Computed values

Within HISS+SOC, triclinic Pb$_4$Sb$_6$S$_{13}$ (P1, No. 1) (at 1 GPa) is found to have a calculated E$_g$ of 1.63 eV. SnPtS4 (Imma) (on the lattice of SnPtSe4) was studied in HSE12s, where its calculated E$_g$ equals 1.82 eV. orthorhombic Pd$_3$Au$_3$In$_2$ (Pmmm, No. 47) (-1.5% uniaxial strain along [001], other dimensions held) was studied in AM05, where its calculated E$_g$ equals 0.00 eV. Within BEEF-vdW, tantalum copper telluride (TaCuTe5) (Cmcm, No. 63) is found to have a calculated E$_g$ of 0.00 eV. hexagonal CsMnBr$_3$ (P6$_3$/mmc, No. 194) (-2% biaxial strain in the (0001) plane) was studied in HISS (remark: not the ground state), where its calculated E$_g$ equals 4.34 eV. Within GW (G₀W₀@PBE), triclinic C$_{16}$H$_8$F$_6$O$_6$S$_2$ (P$\bar{1}$, No. 2) is found to have a calculated E$_g$ of 3.91 eV. Within HSE06 hybrid DFT, monoclinic La$_2$Co$_2$SiGeP$_2$ (P2$_1$/m, No. 11) (no spin) is found to have a calculated E$_g$ of 0.00 eV. Within HSE06 hybrid DFT, Mg2Cd2ZnS5 (P1) (P1 order with 50% unlike pairs) is found to have a calculated E$_g$ of 3.10 eV. tetragonal Ga$_2$BiSb (P$\bar{4}$m2, No. 115) (P-4m2 order with 33% unlike pairs) was studied in AM05, where its calculated E$_g$ equals 0.00 eV. monoclinic Mo$_3$PtS$_7$Te (Pm, No. 6) (-1.2% uniaxial strain along [100]) was studied in GFN1-xTB (tight binding) (remark: doubtful: it relaxed to a cell whose proportions differ from the given one's by over 8%), where its calculated E$_g$ equals 0.24 eV. Pb3CdS4 (P4/mmm) (P4/mmm order) was studied in r2SCAN meta-GGA, where its calculated E$_g$ equals 0.39 eV. Within rSCAN, orthorhombic PbCu$_3$InS$_4$ (Ama2, No. 40) (on the lattice of BaCu3InS4) is found to have a calculated E$_g$ of 0.91 eV. Within PBEsol+DMFT, tetragonal Rh$_2$Co$_3$ (I4/mmm, No. 139) (at 2 GPa) is found to have a calculated E$_g$ of 0.00 eV. Within HSE06 hybrid DFT, rhombohedral Ga$_5$N$_2$Sb$_3$ (R3m, No. 160) is found to have a calculated E$_g$ of 0.00 eV. Within HSE06 hybrid DFT, MgCu2TiSe4 (I-4) (on the lattice of MgCu2TiS4) is found to have a calculated E$_g$ of 1.90 eV. Within optPBE-vdW, Hg9Li (Pmmm) (on the lattice of Ag9Li) is found to have a calculated E$_g$ of 0.00 eV. Within HSE06 hybrid DFT, monoclinic ZrPtSe$_3$Te (Cm, No. 8) (at 1.5 GPa) is found to have a calculated E$_g$ of 0.00 eV. Within r2SCAN0, monoclinic C$_6$H$_8$N$_2$O$_2$ (P2$_1$/c, No. 14) (-1% biaxial strain in the (010) plane) is found to have a calculated E$_g$ of 4.08 eV. monoclinic PdPtSn$_2$S$_6$ (Cm, No. 8) was studied in r2SCAN+rVV10, where its calculated E$_g$ equals 1.12 eV. orthorhombic MnAu$_2$Ga (Pmmm, No. 47) was studied in HSE06 hybrid DFT, where its calculated E$_g$ equals 0.00 eV. tetragonal V$_2$CoPd$_9$ (P4/mmm, No. 123) was studied in DFT (PBEsol), where its calculated E$_g$ equals 0.00 eV. Within HSE06+D3(BJ), C20H12F2N4O4 (C2/c) is found to have a calculated E$_g$ of 2.50 eV. monoclinic BaAu$_2$As$_2$ (P2$_1$/m, No. 11) was studied in r2SCAN meta-GGA, where its calculated E$_g$ equals 0.00 eV. tetragonal MgZn$_7$S$_8$ (I$\bar{4}$2m, No. 121) was studied in mBJ, where its calculated E$_g$ equals 3.87 eV. Within HSE06+D3(BJ), Ag2TeCl6 (R-3) (+1% biaxial strain in the (11-20) plane, other dimensions held) is found to have a calculated E$_g$ of 3.49 eV. Na3SiH7 (P4/mbm) was studied in HSE06@PBE, where its calculated E$_g$ equals 3.33 eV. Mg3Ga2O6 (R3m) (on the lattice of Mg3In2O6) was studied in HSEsol, where its calculated E$_g$ equals 3.09 eV. Within TM, monoclinic PbCd$_3$S$_4$ (Pm, No. 6) (remark: doubtful: it relaxed to a cell whose proportions differ from the given one's by over 8%) is found to have a calculated E$_g$ of 1.26 eV. Within DFT (PBEsol), hexagonal La$_2$PtBi$_2$ (P6$_3$/mmc, No. 194) is found to have a calculated E$_g$ of 0.00 eV. Pb5SnS5Se (P3m1) was studied in HSE06 hybrid DFT, where its calculated E$_g$ equals 0.50 eV. Within HSE06 hybrid DFT, orthorhombic CrTiBr$_5$ (Immm, No. 71) (remark: doubtful) is found to have a calculated E$_g$ of 1.28 eV. tetragonal YTaO$_4$ (P$\bar{4}$m2, No. 115) (at 10 GPa) was studied in GW (G₀W₀@LDA), where its calculated E$_g$ equals 3.88 eV. In experiments on YTaO4 (phase not stated), the optical gap is 5.1 eV (undoped, absorption and luminescence spectra).